Computed values

Task: estimate the HSE06 hybrid DFT result for Nb in an interstitial position (Nb_i) in Si (charge +2, spin 3/2, about Td symmetry, nucleus: Si with 4 Si at 2.34 to 2.44 Å and 1 Nb at 2.49 Å, 2.49 Å from the atom with the most spin, mean of 4 alike) (remark: sensitive to the k-mesh; the isotropic part lacks core polarization).
Answer: weakest principal silicon-29 hyperfine coupling 14.0 MHz, middle principal silicon-29 HFC value by magnitude 14.0 MHz and ²⁹Si principal hyperfine coupling constant of largest magnitude 14.6 MHz

Task: estimate the HSE06 hybrid DFT result for Cr replacing Si (Cr_Si) in beta-Si3N4 (charge 0, spin 1, about Cs symmetry, nucleus: Si with 4 N at 1.73 to 1.74 Å, 3.12 Å from the atom with the most spin, mean of 2 alike) (remark: the isotropic part lacks core polarization).
Answer: weakest principal silicon-29 hyperfine coupling -7.56 MHz, middle principal silicon-29 HFC value by magnitude -7.78 MHz and ²⁹Si principal hyperfine coupling constant of largest magnitude -10.7 MHz

Q: What does HSE06 hybrid DFT give for N on C's site next to a vacancy of Si in 3C-SiC (F-43m) (3C polytype, charge 0, spin 3/2, about C3v symmetry, nucleus: Si with 4 C at 1.88 to 1.89 Å, 4.61 Å from the atom with the most spin, mean of 6 alike) (remark: a state with opposed spins is lower; not HSE06's ground state; the isotropic part lacks core polarization)?
A: The weakest principal silicon-29 hyperfine coupling is -1.65 MHz, the middle principal silicon-29 HFC value by magnitude is -1.70 MHz and the ²⁹Si principal hyperfine coupling constant of largest magnitude is -2.93 MHz.

Task: estimate the HSE06 hybrid DFT result for B replacing Si (B_Si) in sinoite (Si2N2O) (charge +1, spin 1, about C1 symmetry, nucleus: Si with 1 O at 1.60 Å and 3 N at 1.70 to 1.82 Å, 1.82 Å from the atom with the most spin) (remark: the isotropic part lacks core polarization).
Answer: weakest principal silicon-29 hyperfine coupling 13.2 MHz, middle principal silicon-29 HFC value by magnitude 13.3 MHz and ²⁹Si principal hyperfine coupling constant of largest magnitude 13.9 MHz

Task: estimate the HSE06 hybrid DFT result for Sn replacing Si next to C replacing O (Sn_Si–C_O) in α-quartz SiO2 (P3221, No. 154) (charge +1, spin 1/2, about C1 symmetry, nucleus: Si with 4 O at 1.59 to 1.70 Å, 2.93 Å from the atom with the most spin) (remark: this charge is never the stable one; the isotropic part lacks core polarization).
Answer: weakest principal silicon-29 hyperfine coupling -21.1 MHz, middle principal silicon-29 HFC value by magnitude -21.2 MHz and ²⁹Si principal hyperfine coupling constant of largest magnitude -27.2 MHz

Q: What does HSE06 hybrid DFT give for a silicon–germanium divacancy (v_Si–v_Ge) in zinc-blende SiGe (F-43m, No. 216) (an ordered alloy, charge +1, spin 1/2, about Cs symmetry, nucleus: Si with 4 Ge at 2.39 to 2.43 Å, 3.92 Å from the atom with the most spin, mean of 2 alike) (remark: the isotropic part lacks core polarization)?
A: The weakest principal silicon-29 hyperfine coupling is -9.79 MHz, the middle principal silicon-29 HFC value by magnitude is -10.3 MHz and the ²⁹Si principal hyperfine coupling constant of largest magnitude is -12.5 MHz.